Calculated properties

- Si• dangling bond, back-bonded to C, C and O, near the SiO₂/3C-SiC(001) interface, 0.7 Å into the 3C-SiC from interface 1: TASK (remark: one site in one model; one charge is only metastable; the same calculation in HSE06 failed its lab check) transition level above valence band of 3C-SiC (0/-1) 2.85 eV